{"formula": "Al2ZnRh", "sg": "P63mc, #186", "xc": "r2SCAN meta-GGA", "energy above competing phases [meV/atom]": 25, "states at Fermi level [per eV per atom]": 0.22}
{"formula": "Ta2FeNiGe2", "sg": "I-42d", "xc": "r2SCAN meta-GGA", "energy above competing phases [meV/atom]": -5}
{"formula": "In6Pt6Ni4Zr10Sb3Te", "sg": "P1, #1", "xc": "r2SCAN meta-GGA", "energy above competing phases [meV/atom]": 24, "states at Fermi level [per eV per atom]": 0.40}
{"formula": "In15Y15NaAsO48", "sg": "P1, #1", "xc": "HSE06 hybrid DFT", "energy above competing phases [meV/atom]": 73}
{"formula": "Ga3In8N11", "sg": "P21, #4", "xc": "r2SCAN meta-GGA", "energy above competing phases [meV/atom]": 17}
{"formula": "Cu15LiB16OSe31", "sg": "P1, #1", "xc": "r²SCANh", "energy above competing phases [meV/atom]": 31}
{"formula": "Mg35ThB72", "sg": "P6/mmm, #191", "xc": "r2SCAN meta-GGA", "energy above competing phases [meV/atom]": 24, "cohesive energy [eV/atom]": 4.91, "states at Fermi level [per eV per atom]": 0.22}
{"formula": "TaHf4Ba5N10", "sg": "P4/n, #85", "xc": "r²SCAN+rVV10", "remark": "with spin-orbit coupling", "energy above competing phases [meV/atom]": 31}